{"formula": "Pb2Hg2S3Te", "sg": "Amm2", "xc": "AM05", "conduction-band effective mass [m0]": 0.31}
{"formula": "Rb3SbF6", "sg": "R3", "case": "+2% biaxial strain in the (0001) plane, other dimensions held", "xc": "r2SCAN meta-GGA", "remark": "doubtful", "conduction-band effective mass [m0]": 1.21}
{"formula": "C₁₀H₁₈Br₂N₄S₂Sn", "sg": "P1̄, no. 2", "case": "[010] axis strained uniaxially by +2.4%", "xc": "r²SCAN+D3(BJ)", "remark": "doubtful: the cells may differ in a second way, such as a distortion that only some of them made, so their differences needn't come from the stated change", "conduction-band effective mass [m0]": 2.49}
{"formula": "Mg₂Zn₃S₂Te₃", "sg": "R3m, no. 160", "xc": "r2SCAN meta-GGA", "conduction-band effective mass [m0]": 0.23}
{"formula": "Mg₂Cd₃S₄Se", "sg": "Imm2, no. 44", "xc": "r2SCAN meta-GGA", "conduction-band effective mass [m0]": 0.21}
{"formula": "C₂₈H₂₄N₂O₄S₄", "sg": "P1̄, no. 2", "case": "P = 2 GPa", "xc": "optB88-vdW", "conduction-band effective mass [m0]": 1.72}
{"formula": "Bi₄Sb₂Se₉", "sg": "Cm, no. 8", "xc": "r²SCAN+D3(BJ)", "conduction-band effective mass [m0]": 0.15}
{"formula": "In₃Ga₂P₂As₃", "sg": "Imm2, no. 44", "xc": "r2SCAN meta-GGA", "conduction-band effective mass [m0]": 0.05}
{"formula": "Sr₃Bi₂S₄Te₂", "sg": "R3̄m, no. 166", "xc": "HSE06+D3(BJ)", "conduction-band effective mass [m0]": 0.20}
{"formula": "Cu₆PNbS₈", "sg": "P4̄m2, no. 115", "xc": "r2SCAN meta-GGA", "remark": "doubtful", "conduction-band effective mass [m0]": 1.94}
{"formula": "Cu₄InGaAl₂S₈", "sg": "Amm2, no. 38", "case": "[100] axis strained uniaxially by +1%", "xc": "r2SCAN meta-GGA", "conduction-band effective mass [m0]": 0.22}
{"formula": "C₁₄H₂₄Si₂", "sg": "C2/m, no. 12", "xc": "DFT-LDA", "remark": "doubtful", "conduction-band effective mass [m0]": 1.99}